First-principles data

| formula | symmetry | system | method | remark | result |
|---|---|---|---|---|---|
| PtHgPb4 | I422 | (100) surface, 11.3 Å film | DFT-r2SCAN | - | N(E) within ~0.2 eV of EF 0.509 states/eV per atom |
| CuAu-type BiNa | - | (101) face, 11.3 Å thick film | DFT-PBE | doubtful | N(E) within ~0.2 eV of EF 0.483 states/eV per atom |
| Bi3Sr | - | (111) surface slab, about 12 Å thick, with thallium in place of the outermost bismuth | DFT-PBEsol | doubtful | N(E) within ~0.2 eV of EF 0.362 states/eV per atom |
| NbTaN2 | P-3m1 | - | DFT-PBEsol | - | N(E) within ~0.2 eV of EF 0.274 states/eV per atom |
| Fe3PtPd2 | P4/mmm | - | DFT-PBEsol | - | N(E) within ~0.2 eV of EF 0.678 states/eV per atom; spin polarisation near the Fermi level -55.92 %; largest atomic spin magnetic moment 3.047 μB |
| Mo2W | Fmmm | (001) face, 6.7 Å thick film | DFT-PBEsol | - | N(E) within ~0.2 eV of EF 0.956 states/eV per atom |
| GeSi4C | P3m1 | - | DFT-PBEsol | - | N(E) within ~0.2 eV of EF 0.151 states/eV per atom; Hill shear modulus 51.18 GPa; Hill-averaged Young's modulus 130.5 GPa; elastic modulus C11 142.9 GPa; elastic modulus C12 57.91 GPa; elastic modulus C13 61.73 GPa |
| Ru2PtNi | P3m1 | (11-20) surface, 8.1 Å film | DFT-PBEsol | - | N(E) within ~0.2 eV of EF 1.540 states/eV per atom |
| Mn2Sb | P4/nmm | (100) surface, 3.9 Å film | DFT-PBEsol | not the ground state | N(E) within ~0.2 eV of EF 0.955 states/eV per atom; spin polarisation near the Fermi level -24.69 %; largest atomic spin magnetic moment 3.313 μB |
| Ir2Ru | P-3m1 | - | PW91 | - | N(E) within ~0.2 eV of EF 0.922 states/eV per atom; mean Fermi speed 6.315 10⁵ m/s |
| ZrTiTe4 | P2/m | sheet, 1 layer | rev-vdW-DF2 | doubtful: the k-mesh, or the interpolation on it, may be too coarse | N(E) within ~0.2 eV of EF 0.347 states/eV per atom |
| Fe | Fm-3m | (111) surface, 9.8 Å film | DFT-r2SCAN | doubtful | N(E) within ~0.2 eV of EF 1.697 states/eV per atom |
| hcp Al | P63/mmc | (10-10) surface, 9.8 Å film | DFT-r2SCAN | - | N(E) within ~0.2 eV of EF 0.430 states/eV per atom |
| Cu | - | (111) face, 16.8 Å thick film | PBE+D3 | - | N(E) within ~0.2 eV of EF 0.313 states/eV per atom |
| NiSi | Pmmn | - | DFT-PBEsol | - | N(E) within ~0.2 eV of EF 0.276 states/eV per atom; mean Fermi speed 5.912 10⁵ m/s |
| InSbTe3 | C2/m | sheet, 1 layer | PBE+D3(BJ) | doubtful | N(E) within ~0.2 eV of EF 0.069 states/eV per atom |
| tetragonal WSi2 | I4/mmm | (100) face, 6.5 Å thick film | WC | - | N(E) within ~0.2 eV of EF 0.708 states/eV per atom |
| Al2NiRu | P4/mmm | - | DFT-PBEsol | - | N(E) within ~0.2 eV of EF 0.347 states/eV per atom; mean Fermi speed 5.329 10⁵ m/s |
| Ru | - | (10-10) surface slab, about 12 Å thick, with copper in place of the outermost ruthenium | DFT-PBEsol | - | N(E) within ~0.2 eV of EF 1.028 states/eV per atom |
| SnGaMn | P4/nmm | (100) face, 8.1 Å thick film | DFT (LDA) | - | N(E) within ~0.2 eV of EF 0.616 states/eV per atom; spin polarisation near the Fermi level -18.41 %; largest atomic spin magnetic moment 2.472 μB |
| α-TiCl3 | R-3 | - | PBE+D3(BJ) | - | N(E) within ~0.2 eV of EF 0.666 states/eV per atom; spin polarisation near the Fermi level 99.98 %; largest atomic spin magnetic moment 0.834 μB |
| Pt2Se3Te | P3m1 | - | DFT (LDA) | - | N(E) within ~0.2 eV of EF 0.309 states/eV per atom |
| RbFe2As2 | I4/mmm | (101) surface, 10.7 Å film | DFT-PBEsol | doubtful | N(E) within ~0.2 eV of EF 0.775 states/eV per atom; spin polarisation near the Fermi level -21.49 %; largest atomic spin magnetic moment 2.195 μB |
| theta-Al2Cu | I4/mcm | (100) surface, 12.0 Å film | DFT-PBE | - | N(E) within ~0.2 eV of EF 0.357 states/eV per atom |
| NbTaAsP | Imm2 | (010) face, 6.8 Å thick film | DFT-PBEsol | - | N(E) within ~0.2 eV of EF 0.645 states/eV per atom |
| rock-salt ZrN | Fm-3m | - | DFT-PBE | - | N(E) within ~0.2 eV of EF 0.338 states/eV per atom; mean Fermi speed 10.11 10⁵ m/s |
| InAu2Lu | Fm-3m | (110) face, 4.9 Å thick film | DFT-PBE | - | N(E) within ~0.2 eV of EF 0.541 states/eV per atom |
| YAlSi | Cmcm | (110) surface, 14.8 Å film | DFT-PBE | - | N(E) within ~0.2 eV of EF 0.453 states/eV per atom |
| AgS | C2/c | (010) face, 4.2 Å thick film | PW91 | - | N(E) within ~0.2 eV of EF 1.024 states/eV per atom |
| TiS | P63/mmc | - | DFT-PBEsol | - | N(E) within ~0.2 eV of EF 0.556 states/eV per atom; mean Fermi speed 2.837 10⁵ m/s |
| WTaSi4 | - | (010) surface slab, ~8 Å thick ({001} of the parent tetragonal lattice), outermost Si replaced by As | DFT-PBEsol | doubtful | N(E) within ~0.2 eV of EF 0.443 states/eV per atom |
| NiPdSi2 | P2_1/m | (001) face, 11.7 Å thick film | DFT-PBEsol | - | N(E) within ~0.2 eV of EF 0.444 states/eV per atom |